Simulation summary

formula & case & functional & remark & result \\
\hline
Ir(CH2CHCH2)(a) → Ir(CH2CHCH)(a) + H(a) on IrAl(110)-Al/Ir & - & rev-vdW-DF2 & this method missed its lab check & activation energy (Ea) relative to the adsorbed reactant state 0.74 eV \\
calcium and tantalum co-doped zinc blende GaN, 4.17 at.% Ca and 2.08 at.% Ta on the cation sublattice & zero stress, one Ga45Ca2TaN48 special quasirandom structure (SQS) & r2SCAN+rVV10 & - & volume per cation 23.20 Å3 \\
gaseous InH2F & name: fluorodihydridoindium & PBE0-D3(BJ)//ωB97X-D3(BJ) & not checked against measurements & IE_v 11.14 eV; ionization energy (adiabatic, cation rearranged) 8.08 eV; electron affinity at the fixed neutral geometry 0.37 eV; adiabatic electron affinity EA_ad 0.90 eV; vertical detachment energy of the anion 1.75 eV \\
cleavage of the As(CF3)2–CF3 bond in gas-phase As(CF3)3 & - & r2SCAN-D4//ωB97X-D3(BJ) & not checked against measurements & BDE(0 K) 2.46 eV \\